Calculated properties

compound, symmetry, case, functional, remark, result
Rb3ClF2, "Immm, #71", -, r2SCAN+rVV10, -, electron effective mass mn* (density of states) 0.49 m_e; NC (300 K) 8.6e+18 cm⁻³; energy separation to the next conduction band 1.81 eV; hole eff. mass 3.0 m_e; hole DOS effective mass 5.8 m_e; valence-band effective DOS at 300 K 3.5e+20 cm⁻³
Sr2CuGa3, "Fmmm, #69", -, DFT (r2SCAN), -, C44 31.9 GPa; C55 28.3 GPa; C66 30.0 GPa
Y2Zr3Sn4, P21/c, 119Sn Mössbauer spectrum, DFT (r2SCAN), -, mean IS (vs. CaSnO3 or SnO2) 1.77 mm/s
Bi2Fe2Al2O9, "Pbam, #55", -, r2SCAN+U, -, NN Fe–O separation 1.83 Å; NN Al–O separation 1.89 Å; NN Bi–O separation 2.12 Å
Sr2ScNbO6, C2/m, -, DFT (r2SCAN), -, conduction-band effective mass 0.81 m_e
Co4PdS8, "C2/m, #12", -, DFT (r2SCAN), -, mean Bader basin volume V_Bader of Co 9.0 Å3; mean Bader basin volume V_Bader of Pd 14.7 Å3; mean Bader basin volume V_Bader of S 19.5 Å3
Hf2Fe3Si, "P63/mmc, #194", -, DFT (r2SCAN), -, density of states at the Fermi energy 0.35 per eV per atom
Ga2SnI8, "C2/m, #12", -, r2SCAN+rVV10, -, calculated bandgap 2.02 eV
Ta2RuRh, "I4/mmm, #139", -, DFT (r2SCAN), -, interband part of Im ε(ω) at a photon energy of 0.5 eV 33; interband part of Im ε(ω) at a photon energy of 0.75 eV 13; interband part of Im ε(ω) at a photon energy of 1 eV 11; interband part of Im ε(ω) at a photon energy of 1.25 eV 12; interband part of Im ε(ω) at a photon energy of 1.5 eV 15; interband part of Im ε(ω) at a photon energy of 2 eV 25
Ba2Cu2TeSeF2, "P4mm, #99", -, hybrid DFT (HSE06), -, calculated lowest direct bandgap 2.23 eV; calculated fundamental gap including spin–orbit effects 2.06 eV; calculated SOC-corrected minimum direct gap 2.06 eV
Ba2Zn3Al5, "Ibam, #72", -, DFT (r2SCAN), -, NN Zn–Al separation 2.66 Å; NN Ba–Zn separation 3.39 Å
CaCo2Si4O12, C2, -, r2SCAN+U, -, electron mass 8° off the c-axis 15 m_e; electron effective mass along the b axis 20 m_e; electron effective mass at 8° from the normal to the bc plane 20 m_e
Sr2TiTaO6, P-1, -, r2SCAN+U, -, size of the spin moment per titanium atom with spin-orbit interaction included 0.64 μ_B
TiAu8Al2, C2/m, -, DFT (r2SCAN), -, average volume per atom 17.6 Å3/atom
SnTa2O6, "C2/m, #12", -, DFT (r2SCAN), -, conduction-band effective mass 1.20 m_e
Rb2AsCl3F2, "P-1, #2", -, r2SCAN+rVV10, -, energy separation between the two highest valence bands 0.19 eV
CsAuTiSe3, "C2/m, #12", -, r2SCAN+rVV10, -, Ti NQCC (absolute value) 14.9 MHz; highest Ti NQR frequency 3.18 MHz
NpCl2F5, "P-1, #2", -, hybrid DFT (HSE06), -, calculated lowest direct bandgap 1.76 eV
B2 ErZn, Pm-3m, -, DFT (r2SCAN), -, average Er Bader charge 1.37 e; average Zn Bader charge -1.37 e
Nd(ClO4)3 (neodymium(III) perchlorate), "P63/m, #176", -, DFT (r2SCAN), -, K0 30 GPa
Y3CoIn, "P-1, #2", -, DFT (r2SCAN), -, C11 89.9 GPa; C12 30.8 GPa; C13 39.7 GPa; C22 89.6 GPa; C23 36.4 GPa; C33 101 GPa
Cs2HgTe2, "I4/mmm, #139", -, r2SCAN+rVV10, -, mean Bader basin volume V_Bader of Cs 43.5 Å3; mean Bader basin volume V_Bader of Hg 41.9 Å3; mean Bader basin volume V_Bader of Te 60.5 Å3
Ta4BTe8, "Pbam, #55", -, r2SCAN+rVV10, -, wavelength at the reflectance minimum 650 nm; reflectance at the dip 37 %
Sr3Pd6Al2, "Im-3m, #229", -, DFT (r2SCAN), -, mean Bader basin volume V_Bader of Sr 19.9 Å3; mean Bader basin volume V_Bader of Pd 23.6 Å3; mean Bader basin volume V_Bader of Al 12.7 Å3
ScVRh2Sb2, "Pmn21, #31", -, DFT (r2SCAN), -, average Sc Bader charge 1.58 e; average V Bader charge 1.20 e; average Rh Bader charge -1.21 e; average Sb Bader charge -0.18 e
PbCo(SeO4)2, "C2/m, #12", -, r2SCAN+U, -, mean Bader basin volume V_Bader of Pb 22.2 Å3; mean Bader basin volume V_Bader of Co 9.2 Å3; mean Bader basin volume V_Bader of Se 8.4 Å3; mean Bader basin volume V_Bader of O 15.3 Å3
C20H26O16Zn2, "P-1, #2", -, r2SCAN+rVV10, -, C11 26.7 GPa; C12 24.9 GPa; C13 13.8 GPa; C22 78.1 GPa; C23 36.5 GPa; C33 82.7 GPa
Pb2GeBr6, P-31m, -, r2SCAN + spin-orbit coupling, -, electronic band gap at the r2SCAN+SOC level 2.16 eV
HfCoRhGa, "F-43m, #216", -, DFT (r2SCAN), "metallic, and in good metals electrons carry most of the heat", "Pugh's ductility index (B/G) 2.46; longitudinal speed of sound 4.95 km s⁻¹; sound velocity vT (shear mode) 2.54 km s⁻¹; average sound velocity 2.84 km s⁻¹; T_Debye 346 K; κL,min 0.93 W/m-K"
perovskite CaCrO3, -, -, r2SCAN+U, -, Cr 3d PDOS per atom integrated over occupied states 4.0; barycentre of the filled part of the Cr 3d band referenced to the valence band edge Ev -3.37 eV; O 2p PDOS per atom integrated over occupied states 5.0; barycentre of the filled part of the O 2p band referenced to the valence band edge Ev -3.04 eV
C16H10N4O2, P-1, -, r2SCAN + spin-orbit coupling, -, valence-band spin splitting Δv 0.00 meV; linear-in-k valence-band spin-splitting parameter 0.00 eV Å; conduction-band spin splitting 0.00 meV; spin-splitting coefficient αCB 0.00 eV Å
Gd4B4O11F2, "C2/c, #15", -, r2SCAN shifted to the HSE06 gap, -, n(0) 1.80; optical dielectric constant 3.23; n(589 nm) 1.81; optical birefringence (λ → ∞) 0.031; optical anisotropy Δn (589 nm) 0.032; Abbe value 81